Calculated properties

## cubic strontium titanium oxide (No. 221), Rh_Sr defect
r2SCAN meta-GGA results
Bader charge of the Rh atom (defect charge +3): 1.67 e
Bader charge of the Rh atom (defect charge +2): 1.56 e
Bader charge of the Rh atom (defect charge +1): 1.29 e
Bader charge of the Rh atom (defect charge 0): 1.02 e
Bader charge of the Rh atom (defect charge -1): 0.55 e